Calculated properties

We ran r2SCAN on Ga$_{2}$SrBaGe$_{2}$ [P6$_{3}$/mmc] and found that its germanium electric field gradient (V$_{zz}$) is -3.68 ×10²¹ V/m², its EFG asymmetry (Ge) is 0.00, its magnitude of C$_{Q}$(Ge) is 17.4 MHz and its Ge NQR frequency ν$_{NQR}$ (highest line) is 2.91 MHz. When Fe$_{2}$SrBaO$_{6}$ [P4/mmm] is calculated with r2SCAN+U, the NN Fe–O separation is 1.92 Å, the NN Sr–O separation is 2.71 Å and the NN Ba–O separation is 2.76 Å. When Y(NH3)Br3 [P-1] is calculated with r2SCAN+rVV10 shifted to the HSE06 gap, the refractive index at 589 nm in a direction 13° from the a axis is 1.80, the n(589 nm) at 38° from c is 1.82 and the index of refraction at 49° to the b-axis for a wavelength of 589 nm is 1.86. We ran r2SCAN on MgB$_{9}$N [R$\bar{3}$m] and found that its magnitude of C$_{Q}$(N) is 2.28 MHz and its N NQR frequency ν$_{NQR}$ (highest line) is 1.71 MHz.